barium tellurate (BaTeO4) [P21/c] by evGW@r²SCAN => calculated largest eigenvalue gap in the neighborhood of the Fermi level 5.710 eV, calculated HOMO-LUMO gap 5.710 eV